First-principles data

lone iron adatom on monolayer MoTe2 / transition-state theory on PBEsol with r2SCAN+rVV10's prefactor (remark: the same calculation in r2SCAN+rVV10 missed its lab check on barriers; assumes that the spin changes freely along the path) / hopping rate per path in the easiest direction at 25 °C 2e-05 s⁻¹ / hopping rate per path in the easiest direction at 100 °C 0.085 s⁻¹ / hopping rate per path in the easiest direction at 250 °C 1200 s⁻¹ / hopping rate per path in the easiest direction at 400 °C 230000 s⁻¹
Si(100)-(2×1), with one Cl on each dimer atom, etch step (*Ge)SiCl3 + *Si-Cl → *Ge-*Si + SiCl4(g), where the two that stay were already bonded before the step (SiCl4 leaving, with a neighbour's Cl; once the site has reacted with 2 Cl2; Ge in place of two of the site's Si neighbours), 1.18 nm² cell / transition-state theory on rev-vdW-DF2//r2SCAN+rVV10 (remark: r2SCAN+rVV10 missed its lab check on barriers; includes the strain of a crowded layer) / log10[k(25 °C)/s⁻¹] for crossing the barrier 9.1 / log10[k(250 °C)/s⁻¹] for crossing the barrier 11.0 / log10[k(600 °C)/s⁻¹] for crossing the barrier 12.1